Calculated properties

transition-state theory on HSE06-D3(BJ)//r²SCAN+rVV10 gives the reaction HfCl4 → HfCl3* + Cl* at a full inhibitor layer of (dimethylamino)trimethylsilane (bound by SiMe3(NMe2) + H* → SiC3H9* + C2H7N; 3.4 per nm²), less one molecule per cell, on a-InGaZnO4 with a surface OH coverage of 6.9 per nm² (surface cell area 1.16 nm², p = 10 Pa) (remark: not checked against measurements; from a constrained structure, not a true saddle; one patch of a glass that a learned potential made; the product can fall back, so it assumes a further step that takes 1 s; the slab has a lower form; the top may be a constrained point on the way into the layer; with estimated vibrations) a log10 of the site-normalized net reaction rate in s⁻¹ at 150 °C, with competing channels neglected of 4.1, a log10 of the site-normalized net reaction rate in s⁻¹ at 250 °C, with competing channels neglected of 3.7 and a log10 of the site-normalized net reaction rate in s⁻¹ at 350 °C, with competing channels neglected of 2.6.